interstitial oxygen near the interfaces of SiO2 on the polar basal faces of 4H-SiC, depth 4.9 Å into 4H-SiC measured from interface 2, the (000-1) C face of 4H-SiC facing SiO2, 1 C and 2 Si bonding partners at charge +2, 3 Si at charge -2
functional: TASK
remark: one site in one model; a metastable level in HSE06; the same calculation in HSE06 missed its lab check
Fermi level above the 4H-SiC VBM at which charge states -1 and -2 have equal formation energy: 1.74 eV